Calculated properties

LAK on r2SCAN geometries run on InGaZnO₄ (amorphous, low density, 5.24 g/cm³), O atom (bonded to 3 Ga at 1.85 to 1.91 Å), quenched, defect-free, sample ID 1 (remark: such values missed their lab check; a learned potential made the glass) finished: ¹⁷O C_Q = 4.55 MHz
LAK on r2SCAN geometries run on a-InGaZnO (In:Ga:Zn = 4:1:1), O atom (bonded to 4 In; 2.95 Å from the defect) at an O vacancy holding one H (charge -1; as H on metal; the missing O was bonded to 3 In and 1 Zn; nearest metals Zn at 1.6 Å, In at 2.1 Å, In at 2.2 Å, In at 3.6 Å and In at 3.7 Å) (remark: such values missed their lab check; a learned potential made the glass; it may ionize in a larger cell; metals trap two of the electrons, and in HSE06 such forms are almost never as stable as charge +1; includes a lasting rearrangement of the glass) finished: ¹⁷O C_Q = -1.65 MHz